First-principles data

GGA-PBEsol gives LuY [P-6m2] an energy of formation of 0.0 eV/atom. GGA-PBEsol predicts that SnSi7C4Ge4 [P3m1] (-0.8% biaxial strain in the (0001) plane) has a volume of 16 Å³/atom.